Simulation summary

Crystal  Symmetry  System  Method  Theoretical band gap Eg [eV]
Ni4Ge  P-1, triclinic  -  DFT-HSE06  0.0
AgC4N3 (silver(I) tricyanomethanide)  Ima2, orthorhombic  +1.6% biaxial strain in the (010) plane, other dimensions held  GLLB-SC  5.4